DFT results

transition-state theory on r²SCAN+rVV10 run on amorphous Si3N4 film surface with NH2 and NH site densities of 4.3 and 4.3 nm⁻², respectively, reaction [C6H5O]* + MoO2Cl2 → Cl* + [C6H5O]MoO2Cl at a full inhibitor layer of phenol (bound by phenol → C6H5O* + H*; 1.7 per nm²), in-plane cell area 1.16 nm², pressure of the gas 10 Pa (remark: not checked against measurements; its edge-sharing tetrahedra may be unusually reactive; one patch of a glass that a learned potential made; the slab has a lower form; with estimated vibrations) finished: log10 of the net turnover frequency in s⁻¹ at 250 °C, neglecting competing reactions = -7.2, log10 of the net turnover frequency in s⁻¹ at 400 °C, neglecting competing reactions = -5.5, log10 of the net turnover frequency in s⁻¹ at 550 °C, neglecting competing reactions = -4.5
transition-state theory on optB88-vdW//r²SCAN+rVV10 run on Si(100)-(2×1), with one H on each dimer atom, reaction [C4H10O3P]* + Ru(tmm)(CO)3 → [C4H10O3P]Ru(tmm)(CO)2* + CO (Ru(tmm)(CO)3 = tricarbonyl(trimethylenemethane)ruthenium) at a full inhibitor layer of butylphosphonic acid (bound by BuPO3H2 + H* → PC4H10O3* + H2; 5.1 per nm²), less one molecule per cell,, 1.18 nm² cell, gas at 10 Pa (remark: not checked against measurements; from a constrained structure, not a true saddle; with estimated vibrations) finished: log10 of the net turnover frequency in s⁻¹ at 150 °C, neglecting competing reactions = -17.0, log10 of the net turnover frequency in s⁻¹ at 250 °C, neglecting competing reactions = -13.6, log10 of the net turnover frequency in s⁻¹ at 350 °C, neglecting competing reactions = -11.3
transition-state theory on rev-vdW-DF2//r²SCAN+rVV10 run on amorphous WO3 slab with a surface OH density of 4.1 per nm², modeling the native oxide on tungsten, reaction O-H* + Ru(dmpd)2 → O-Ru(dmpd)* + Hdmpd (Ru(dmpd)2 = bis(2,4-dimethylpentadienyl)ruthenium), in-plane cell area 1.46 nm², pressure of the gas 10 Pa (remark: this method missed its lab check on sticking probabilities; a lower path may exist; one patch of a glass that a learned potential made; the saddle may be that of another motion) finished: log10 of the net turnover frequency in s⁻¹ at 150 °C, neglecting competing reactions = 4.2, log10 of the net turnover frequency in s⁻¹ at 250 °C, neglecting competing reactions = 4.1, log10 of the net turnover frequency in s⁻¹ at 350 °C, neglecting competing reactions = 4.0, log10 of the net turnover frequency in s⁻¹ at 450 °C, neglecting competing reactions = 3.8
transition-state theory on ωB97M-V//r²SCAN+rVV10 run on amorphous SiO2 with 4.1 OH per nm², reaction O-H* + RuCp2 → O-Ru(C5H5)* + CpH (RuCp2 = bis(cyclopentadienyl)ruthenium) at a full inhibitor layer of trimethoxy(propyl)silane (bound by Si(nPr)(OMe)3 + H* → SiC5H13O2* + CH4O; 2.8 per nm²), less one molecule per cell,, 1.45 nm² cell, gas at 10 Pa (remark: not checked against measurements; one patch of a glass that a learned potential made; the slab has a lower form; with estimated vibrations) finished: log10 of the net turnover frequency in s⁻¹ at 150 °C, neglecting competing reactions = -23.4, log10 of the net turnover frequency in s⁻¹ at 250 °C, neglecting competing reactions = -19.1, log10 of the net turnover frequency in s⁻¹ at 350 °C, neglecting competing reactions = -16.1